Simulation summary

[PBE] Ge2Bi2InGaSe8, sheet: mean NN distance = 2.709 angstrom, distance between the outermost atomic planes = 10.20 angstrom, lattice parameter a = 3.976 angstrom, lattice parameter b = 7.076 angstrom, average nearest-neighbor distance around In (CN = 6) = 2.831 angstrom, average nearest-neighbor distance around Ga (CN = 6) = 2.794 angstrom
[PBE+D3(BJ)] InTe [R3m], sheet, 1 layer: mean NN distance = 2.825 angstrom, distance between the outermost atomic planes = 5.598 angstrom, lattice parameter a = 4.315 angstrom